Simulation summary

* SnWO5 (Pmc21), -1% uniaxial strain along [001]: r2SCAN+SOC strain energy 0.200 meV per atom, longitudinal stress in uniaxial tension (+) or compression (−) -0.377 GPa